DFT results

formula & space group & method & remark & result \\
\hline
InB4N5 & Imm2 & DFT-r2SCAN & - & effective mass of electrons 0.51 m₀ \\
ordered Sn₀.₅Ge₀.₅Se₀.₇₅Te₀.₂₅ & Pm, monoclinic & DFT (LDA) & doubtful: it includes the strain energy of another functional's geometry & formation energy per atom -0.2 eV atom⁻¹ \\